Calculations on CaPbTi2O6 (space group P4mm) (at a pressure of 2.5 GPa) with PBE (remark: doubtful) yield an average electron effective mass of 0.74 m₀.
With RPBE, we obtain for CoV2 (space group Fm-3m) a mean atomic volume of 15 Å³ per atom.
With PET-OMat-S (machine-learned potential), we obtain for CaGa2 (space group P6_3/mmc) (ε_biax = +1% in the (0001) plane) an energy difference ΔE with respect to the unstrained lattice of 1.551 meV atom⁻¹ and a ⟨σ∥⟩ (tension positive) of 1.139 GPa.
Calculations on a sheet of WS2 with LAK yield an average in-plane Young's modulus of the sheet of 143.1 N/m.
With MACE-MPA-0 (machine-learned potential), we obtain for FeCo2MnNi4 (space group P-4m2) a C44 of 134.0 GPa, a Hill-averaged Poisson ratio of 0.276, a longitudinal sound speed in the polycrystalline material of 6.099 km s⁻¹, a vt (polycrystal) of 3.394 km s⁻¹ and a ΘD (elastic) of 500.8 K.
Calculations on TaNbO5 (space group Pmc2_1) (ε_biax = +3% in the (010) plane) with PBE yield a calculated Eg^dir of 2.577 eV.
Calculations on Au5Bi (space group R32) (-0.8% axial strain in the [1-100] direction) with PBE yield a mean transverse strain ε_trans of 0.404 %.
Calculations on ferrite (elemental iron) with PBE yield a mean distance to the closest neighbouring atom of 2.463 angstrom, an a of 2.844 angstrom and an average Fe-site bond length (8 nearest neighbors) of 2.463 angstrom. In experiments on it, a = 2.87 Å (α).